{"compound": "Ti2TaCo3", "space_group": "Cm", "method": "PBEsol", "average volume per atom [Å^3/atom]": 13.1}
{"compound": "As2Te3", "system": "two-dimensional structure", "method": "GLLB-SC", "hole effective mass mh* harmonically averaged over directions [mₑ]": 0.255}